DFT results

Neutral antisite Li on the Ti sublattice (Li_Ti) in Li₂O₆TiW in R3, rhombohedral (calculated in a cell of 40 atoms) was studied in PBE, where its maximum host-atom displacement equals 0.172 Å.
A sheet of tetradymite-type Sb2SeTe2 in R-3m (2 layers) was studied in PBE+D3(BJ), where its energy of cleavage equals 0.5 J/m^2.
Within HSE06@PBE, the neutral Re vacancy (V_Re) in Cl₄NRe in I4, tetragonal (calculated in a cell of 24 atoms) is found to have a theoretical E_LUMO − E_HOMO of 1.075 eV, a total magnetization of the cell of 1 μB and a maximum spin magnetic moment on a single atom of 0.247 μB.
Si-site B (B_Si) (site 1 of 3) in Ge₇Si₃ in Cm, monoclinic (on 1 of 9 sublattice sites) was studied in MACE-MPA-0 (machine-learned potential), where its substitution energy E_sub equals 1.1 eV.